Computed values

Q: What does r2SCAN meta-GGA give for Cu2In3Sn (#42)?
A: The heat of formation is 0.0 eV/atom.

Q: What does a learned potential, on a structure that the potential relaxed and DFT didn't give for Nb3As2Te2 (R3m)?
A: The mean atomic volume of the structure optimised with a machine-learned potential and not with DFT is 20.90 A^3/atom, the MLIP formation energy (MLIP-relaxed structure, no DFT relaxation) is -0.674 eV/atom and the MLIP energy above competing phases (MLIP-relaxed structure, no DFT relaxation) is 28 meV/atom.

Q: What does r2SCAN meta-GGA give for NiCuSi (#194)?
A: The hyperbolic window width ΔE is 0.00 eV, the chroma √(a*² + b*²) is 5, the CIE L* is 77, the a* value is -4, the b* value is 2 and the minimum plasma energy over polarizations is 5.95 eV.

Task: estimate the AMSET without the carriers' screening of phonons (r2SCAN's bands fitted to HSE06's, with spin-orbit coupling) result for Ag3AuIn2Ga2Te8 (#81).
Answer: AMSET hole drift mobility at T = 900 K 30 cm²/(V s), (S²σ)_max for hole doping (AMSET, T = 900 K) 16.7 μW/(cm K²), AMSET thermopower at 900 K for 10¹⁹ cm⁻³ hole doping 397 μV K⁻¹, ZT_max (p-type, T = 900 K, κ_ph assumed) 0.97, AMSET-calculated p-type mobility at 900 K along the axis with the second-highest mobility 29 cm²/(V s) and inverse hole lifetime due to polar phonons in the impurity-free crystal at 900 K 95.5 per ps